1. tetragonal AlCu (P4/mmm, tetragonal), neutral aluminum vacancy defect (Vac(Al)), +1.5% biaxial (001) strain, 32-atom supercell, Cu-rich conditions: PBEsol formation energy 0.23 eV